Simulation summary

Fe5Co2 (C2/m)
functional: PET-OMat-S (machine-learned potential)
remark: without LO-TO splitting
top optical phonon: 301 cm-1

ZrNiSi2 (Pmn21)
functional: SevenNet-l3i5 (machine-learned potential)
remark: without LO-TO splitting
top optical phonon: 415 cm-1

Li2Ag2Cl3Br (R3m)
functional: PET-OMat-S (machine-learned potential)
remark: without LO-TO splitting
top optical phonon: 330 cm-1

TiTaAl4 (Amm2)
functional: PET-OMAD-S (machine-learned potential)
remark: without LO-TO splitting
top optical phonon: 348 cm-1

YSc5N6 (C2/m)
functional: PET-OMAD-S (machine-learned potential)
remark: without LO-TO splitting
top optical phonon: 615 cm-1

CuAl5 (Cmmm)
functional: PET-MAD-S 1.6 (machine-learned potential)
remark: without LO-TO splitting
top optical phonon: 354 cm-1

ordered FeGe0.5Si0.5 (Pmn21)
functional: MACE-MPA-0 (machine-learned potential)
remark: without LO-TO splitting
top optical phonon: 326 cm-1

Ta2AsP (Imm2)
functional: DFT (PBE)
remark: without LO-TO splitting
top optical phonon: 377 cm-1

Mg3H2Cl4 (I4/mmm)
functional: PET-OMat-S (machine-learned potential)
remark: without LO-TO splitting
top optical phonon: 1612 cm-1

ordered InTe0.5S0.5 (Pmn21)
functional: PET-MAD-S 1.6 (machine-learned potential)
remark: without LO-TO splitting
top optical phonon: 304 cm-1

TiMoFe2 (P4/mmm)
functional: EAM (force field)
remark: without LO-TO splitting
top optical phonon: 270 cm-1

Hf2N2S (P63/mmc)
functional: SevenNet-l3i5 (machine-learned potential)
remark: without LO-TO splitting
top optical phonon: 634 cm-1